Simulation summary

amorphous indium-gallium oxide (1:5 In:Ga), O atom (bonded to 3 Ga; 2.83 Å from the defect) at an O vacancy holding two H (charge +2; as one H on metal and a hydroxyl; the missing O was bonded to 3 Ga; nearest metals Ga at 1.9 Å, Ga at 1.9 Å, Ga at 3.1 Å, Ga at 3.8 Å and Ga at 3.9 Å); HSE06 on r2SCAN geometries (remark: such values missed their lab check; a learned potential made the glass); ¹⁷O NMR quadrupolar coupling parameter C_Q 3.94 MHz
amorphous gallium-zinc oxide (1:2 Ga:Zn), O atom (bonded to 1 Ga and 3 Zn at 1.86 to 2.19 Å), pristine, quenched model 7; HSE06 on r2SCAN geometries (remark: such values missed their lab check; a learned potential made the glass; the sign means little, as η is near 1); ¹⁷O NMR quadrupolar coupling parameter C_Q 3.28 MHz